Computed values

LAK on r2SCAN geometries run on amorphous InGaZnO4 with a low mass density of 4.75 g cm⁻³, O atom (bonded to 2 In and 1 Ga at 1.81 to 2.22 Å), pristine, quenched model 8 (remark: such values missed their lab check; a learned potential made the glass; the sign means little, as η is near 1) finished: ¹⁷O C_Q = -4.95 MHz